First-principles data

the reaction cyclo[CH2CH2CH2CH2CH2]* → cyclo[CH2CH2CH2CH2CH]* + H* on Al/Cu-terminated θ-CuAl2(101) | r2SCAN+rVV10//rev-vdW-DF2 (remark: not checked against measurements) | reaction energy for separately adsorbed reactants and products: -0.04 eV